DFT results

formula  symmetry  case  method  result
C28H12F4N4O2S2  P-1  at 3 GPa  r²SCAN+D3(BJ)  computed band gap Eg 0.4 eV
Fe₂Pd₂Ni₃  C2/m  ε_biax = +0.8% in the (001) plane  DFT (r2SCAN)  net spin moment 1.3 Bohr magnetons per atom